First-principles data

orthorhombic CSi5 in Imm2 by PET-OMAD-S (machine-learned potential) => mean atomic volume 16.2 A^3/atom
NiAs-type ScTe in P63/mmc by OFR2 => formation energy -1.28 eV atom⁻¹